formula	symmetry	case	functional	surface energy σ [J/m2]
cubic Al3Zr3N	Fd-3m	(211) slab	r²SCAN	1.82
hexagonal MgSc2O	P6_3/mmc	(10-10) slab	r²SCAN	1.10
monoclinic SnBa5I5	C2/m	(010) slab	r²SCAN	0.23
tetragonal In8CoLi2	P4/mmm	(101) slab	r²SCAN	0.61
monoclinic CrAlO3	C2/c	(310) slab	r2SCAN+U	1.56
CaNi2F6	P-31m	(10-11) surface	r2SCAN+U	0.66
tetragonal Sn3NiSr	I4mm	(213) slab, no spin	r²SCAN	0.73
Na2Ni3O6	C2/m	(10-1) surface	r2SCAN+U	0.72
double perovskite In2MnNiO6	-	(11-3) slab	r2SCAN+U	1.48
monoclinic Ti2K2O5	C2/m	(110) slab	r²SCAN	0.58
NiAs2O4	P42/mbc	(110) surface	r²SCAN	0.36
orthorhombic Zr3ScN4	Cmmm	(100) slab	r²SCAN	1.55